Calculated properties

| Formula | Case | Theory | Remark | Result |
|---|---|---|---|---|
| inward migration of atomic fluorine at the (110) surface of rhodium | 1.6 × 10¹⁴ F atoms/cm², migration from the most favorable site no deeper than 2.15 Å to the most favorable one 2.15–4.3 Å deep | rev-vdW-DF2 + harmonic transition-state theory | not checked against measurements; a host atom moved far off its site | log₁₀(k/s⁻¹) at 200 °C -2.0; log₁₀(k/s⁻¹) at 300 °C 0.5; log₁₀(k/s⁻¹) at 400 °C 2.2 |
| non-crystalline WO$_3$ | reaction W-O + HF → W-F + H-O of one molecule with one W-O bond, one bond chosen as representative, 1.94 Å long, coordination 6 O at the attacked W and 2 W at the leaving O, angle at that O 121° | transition-state theory on r2SCAN+rVV10 | not checked against measurements; a learned potential made the glass; its cells are open ones, with large voids; may be several orders of magnitude too high; the search is unsure in glasses with a metal; the attacked bond doesn't fully break; no tunnelling or back reaction | log₁₀ of the elementary-step rate constant in s⁻¹ once the molecule has reached the bond, at 25 °C -3.5; decadic logarithm of the rate in s⁻¹, normalised per bond, with the dissolved molecules in equilibrium with 1 bar of gas at 25 °C -4.8 |
| Si out-diffusion at the Pt(111) surface | 2.1 Si atoms/nm², from the most stable subsurface site within 2.15 Å of the surface to the most stable surface site | rev-vdW-DF2 + harmonic transition-state theory | not checked against measurements; metastable, as a structure with a displaced host atom lies lower; a lower route may have been missed; a lower minimum on the inner side makes the barrier from there higher; the saddle leads to a state with a displaced host atom | log₁₀(k/s⁻¹) at 200 °C 7.4; log₁₀(k/s⁻¹) at 300 °C 8.4; log₁₀(k/s⁻¹) at 400 °C 9.1 |
| inward migration of atomic sulfur at the (110) surface of tantalum | 1.6 × 10¹⁴ S atoms/cm², migration from the most favorable site no deeper than 2.15 Å to the most favorable one 2.15–4.3 Å deep | rev-vdW-DF2 + harmonic transition-state theory | not checked against measurements; a host atom moved far off its site; the saddle leads to a state with a displaced host atom | log₁₀(k/s⁻¹) at 200 °C -7.7; log₁₀(k/s⁻¹) at 300 °C -4.1; log₁₀(k/s⁻¹) at 400 °C -1.6 |
| inward diffusion of H at the N-terminated ε-TaN(10-11) surface | 1.2 H atoms/nm², from its most stable site on the surface to that up to 2.15 Å deep, no tunneling | r2SCAN+rVV10 + harmonic transition-state theory on rescaled rev-vdW-DF2 geometries and vibrations | not checked against measurements | log₁₀(k/s⁻¹) at 200 °C -2.2; log₁₀(k/s⁻¹) at 300 °C 0.5; log₁₀(k/s⁻¹) at 400 °C 2.3 |
| O in-diffusion at Si-terminated IrSi(011) | axes b < a < c, the most weakly bound atom of an adsorbed layer of 5.1 O atoms/nm² (4 per cell), with the others left on the surface, from its most stable site on the surface to that up to 2.15 Å deep | BEEF-vdW + harmonic transition-state theory on rescaled rev-vdW-DF2 geometries and vibrations | not checked against measurements; the layer reconstructs the surface, and other reconstructions may be lower; metastable, as a structure with a displaced host atom lies lower; a whole plane shifted sideways, so it may depend on the slab's size; rough, as the saddle is mainly a motion of other atoms; the saddle leads to a state with another adatom moved | log₁₀(k/s⁻¹) at 200 °C -0.4; log₁₀(k/s⁻¹) at 300 °C 1.9; log₁₀(k/s⁻¹) at 400 °C 3.6 |
| inward diffusion of O at the Ru(0001) surface | the most weakly bound atom of an adsorbed layer of 15.7 O atoms/nm² (9 per cell), with the others left on the surface, from its most stable site on the surface to that up to 2.15 Å deep | rev-vdW-DF2 + harmonic transition-state theory | not checked against measurements | log₁₀(k/s⁻¹) at 200 °C -38.1; log₁₀(k/s⁻¹) at 300 °C -29.2; log₁₀(k/s⁻¹) at 400 °C -22.9 |
| H migration toward the Sc-terminated (010) face of ScSi from below | axes c < a < b, the most weakly bound atom of an adsorbed layer of 10.3 H atoms/nm² (6 per cell), with the others left on the surface, from its most stable site up to 2.15 Å deep to that on the surface, no tunneling | BEEF-vdW + harmonic transition-state theory on rescaled rev-vdW-DF2 geometries and vibrations | not checked against measurements | log₁₀(k/s⁻¹) at 200 °C 8.6; log₁₀(k/s⁻¹) at 300 °C 9.4; log₁₀(k/s⁻¹) at 400 °C 10.0 |
| O migration toward the Si/Ti-terminated (210) face of TiSi from just beneath it | axes b < c < a, the most weakly bound atom of an adsorbed layer of 5.1 O atoms/nm² (5 per cell), with the others left on the surface, from its most stable site up to 2.15 Å deep to that on the surface | RPBE + harmonic transition-state theory on rescaled rev-vdW-DF2 geometries and vibrations | not checked against measurements; the saddle leads to a state with a displaced host atom | log₁₀(k/s⁻¹) at 200 °C 7.6; log₁₀(k/s⁻¹) at 300 °C 8.5; log₁₀(k/s⁻¹) at 400 °C 9.2 |
| F migration toward the Si-terminated (011) face of PtSi from below | axis order b < a < c, weakest-bound atom of the adsorbed F layer, 5.1 nm⁻² or 4 per cell, with the others on the surface, most stable site (depth 2.37–4.73 Å) to most stable site (depth ≤ 2.37 Å) | r2SCAN+rVV10 + harmonic transition-state theory on rescaled rev-vdW-DF2 geometries and vibrations | not checked against measurements | log₁₀(k/s⁻¹) at 200 °C -2.3; log₁₀(k/s⁻¹) at 300 °C 0.4; log₁₀(k/s⁻¹) at 400 °C 2.2 |
| boron ingress at the Ni/Si-terminated (010) face of NiSi | cell axes b < a < c, 1.7 B per nm², starting at the favoured surface site and ending at the favoured site ≤ 2.15 Å deep | rev-vdW-DF2 + harmonic transition-state theory | not checked against measurements | log₁₀(k/s⁻¹) at 200 °C 0.0; log₁₀(k/s⁻¹) at 300 °C 2.3; log₁₀(k/s⁻¹) at 400 °C 3.9 |
| out-diffusion of F at the tetragonal WSi$_2$(112) surface with Si termination | 4 F* per cell, areal density 4.8 nm⁻², weakest-binding F emerging from its minimum-energy site ≤ 2.15 Å deep to its minimum-energy surface site, other F* staying adsorbed | r2SCAN+rVV10 + harmonic transition-state theory on rescaled rev-vdW-DF2 geometries and vibrations | not checked against measurements; a host atom moved far off its site; the saddle leads to a state with another adatom moved | log₁₀(k/s⁻¹) at 200 °C 0.6; log₁₀(k/s⁻¹) at 300 °C 2.8; log₁₀(k/s⁻¹) at 400 °C 4.3 |
| a-SiCN:H with 21 at.% H (modeled as Si$_{46}$N$_{32}$C$_{26}$H$_{28}$) | reaction Si-N + H2 → Si-H + H-N of one molecule with one Si-N bond, one typical 1.81 Å Si–N bond, bonded neighbours: 3 N and 1 C for the target Si, 3 Si for the outgoing N, whose back-bonds lie at 113° and 121° to the bond | transition-state theory on r2SCAN+rVV10 | not checked against measurements; the glass is a bond-switching model; other bonds change too; this glass's gap and easiest reactions may be those of defects; may be several orders of magnitude too high; no tunnelling or back reaction | log₁₀ of the elementary-step rate constant in s⁻¹ once the molecule has reached the bond, at 25 °C -19.4; decadic logarithm of the rate in s⁻¹, normalised per bond, with the dissolved molecules in equilibrium with 1 bar of gas at 25 °C -36.1 |
| non-crystalline Ta$_3$N$_5$ | reaction Ta-N + H2 → Ta-H + H-N of one molecule with one Ta-N bond, one representative bond, d(Ta–N) = 2.18 Å, forming ∠Ta–N–Ta = 92° and 95°, attacked Ta bound to 6 N, leaving N to 3 Ta | transition-state theory on r2SCAN+rVV10 | not checked against measurements; a learned potential made the glass; the search is unsure in glasses with a metal; includes the molecule's move from another atom, where it may react more easily; the attacked bond doesn't fully break; no tunnelling or back reaction | log₁₀ of the elementary-step rate constant in s⁻¹ once the molecule has reached the bond, at 400 °C 9.0; log₁₀ of the elementary-step rate constant in s⁻¹ once the molecule has reached the bond, at 900 °C 10.7 |
| O in-diffusion at Si-terminated TaSi$_2$(10$\bar{1}$2) | O coverage 9.8 nm⁻² (10 per cell), least strongly bound atom, lowest-energy subsurface site at depth ≤ 2.15 Å → lowest-energy site at depth 2.15–4.3 Å, others stay on the surface | BEEF-vdW + harmonic transition-state theory on rescaled rev-vdW-DF2 geometries and vibrations | not checked against measurements; the saddle leads to a state with a displaced host atom | log₁₀(k/s⁻¹) at 200 °C -29.3; log₁₀(k/s⁻¹) at 300 °C -22.0; log₁₀(k/s⁻¹) at 400 °C -16.8 |
| non-crystalline InGaZnO$_4$ | reaction In-O + H2S → In-SH + H-O of one molecule with one In-O bond, at one representative 2.12 Å In–O bond, attacked In coordinated by 5 O, leaving O by 4 In at 90°, 99° and 117° to that bond | transition-state theory on r2SCAN+rVV10 | not checked against measurements; a learned potential made the glass; other bonds change too; the search is unsure in glasses with a metal; includes the molecule's move from another atom, where it may react more easily; the attacked bond doesn't fully break; no tunnelling or back reaction | log₁₀ of the elementary-step rate constant in s⁻¹ once the molecule has reached the bond, at 400 °C 9.7; log₁₀ of the elementary-step rate constant in s⁻¹ once the molecule has reached the bond, at 900 °C 11.3 |